intragranular diffusion of O in bulk Cu / rev-vdW-DF2 (remark: the same calculation in r2SCAN missed its lab check) / migration barrier of interstitial O: 0.51 eV
O diffusion in bulk fcc Au / DFT (PBEsol) (remark: the same calculation in r2SCAN missed its lab check) / migration barrier of interstitial O: 0.60 eV